## monoclinic tin oxalate (SnC$_{2}$O$_{4}$) (C2/c)
r2SCAN+rVV10 results
elastic constant (C46): 8.5 GPa

## orthorhombic Ca$_{2}$Ni$_{5}$Ga$_{4}$ (Fmmm)
r²SCAN results
nearest neighbours (Ni–Ga): 2.35 Å
nearest neighbours (Ca–Ga): 3.04 Å

## trigonal Ca$_{3}$Ni$_{2}$Zn$_{2}$As$_{4}$ (P$\bar{3}$m1)
r²SCAN results
nearest neighbours (Ni–As): 2.34 Å
nearest neighbours (Zn–As): 2.47 Å
nearest neighbours (Ca–As): 2.98 Å
nearest neighbours (Ca–Ni): 3.12 Å

## Sr2AuP (R-3m)
r2SCAN+rVV10 results
electron density of states mass: 0.62 m_e
effective density of conduction states at 300 K: 1.2e+19 per cm³
distance to the next conduction band: 1.26 eV
hole mass: 3.5 m_e
hole density of states mass: 6.7 m_e
effective density of valence states at 300 K: 4.4e+20 per cm³

## tetragonal CaY$_{3}$S$_{4}$ (I4/mmm)
r²SCAN results
electrons per atom (filled shells, Y 4d): 2.2
electrons per atom (filled shells, S 3p): 4.8
band centre from the Fermi level (filled shells, S 3p): -5.38 eV

## tetragonal BaPtCuSb$_{2}$ (P4/nmm)
r²SCAN results
interband ε2 (0.5 eV): 41
interband ε2 (0.75 eV): 32
interband ε2 (1 eV): 23
interband ε2 (1.25 eV): 16
interband ε2 (1.5 eV): 14
interband ε2 (2 eV): 8.2

## Sc4MgZnGa2 (R-3m)
r²SCAN results
energy of formation: -0.48 eV/atom

## AuGeTe (Pca21)
r²SCAN results
elastic constant (C44): 22.0 GPa
elastic constant (C55): 22.2 GPa
elastic constant (C66): 22.1 GPa

## monoclinic Sr$_{5}$CaSb$_{4}$ (C2/m)
r2SCAN+rVV10 results
energy of formation: -1.16 eV/atom

## C13H16N4O3 (P-1)
r2SCAN+rVV10 results
shear modulus: 6.2 GPa
Young's modulus: 16.6 GPa
Poisson ratio: 0.33
density: 1.44 g/cm³
hydrostatic bulk modulus: 14.9 GPa
universal anisotropy index: 7.3

## KBeGaBr4 (P21/m)
r2SCAN+rVV10 shifted to the HSE06 gap results
refractive index at 589 nm (nearly perpendicular to the bc plane): 1.94
refractive index at 589 nm (along b): 1.96
refractive index at 589 nm (at 4° from c): 1.98

## Rh5Zn2InB2 (P4/mbm)
r²SCAN results
mean interband ε2 from 800 to 2500 nm: 30

## La3AlGe (Fmmm)
r²SCAN results
resistivity times mean free path along worst axis: 61.1 ×10⁻¹⁶ Ω m²

## orthorhombic SrPbGeO$_{4}$ (P2$_{1}$2$_{1}$2$_{1}$)
r²SCAN results
shear modulus: 38.1 GPa
Young's modulus: 95.4 GPa
Poisson ratio: 0.25
density: 6.54 g/cm³
hydrostatic bulk modulus: 63.6 GPa
universal anisotropy index: 0.14

## trigonal KMnFeCl$_{6}$ (P312)
r2SCAN+U+rVV10 results
volume: 26.4 Å³/atom

## orthorhombic RbCuPdF$_{5}$ (Imma)
r2SCAN+U results
electrons per atom (filled shells, F 2p): 5.7
band centre from the valence band top (filled shells, F 2p): -5.12 eV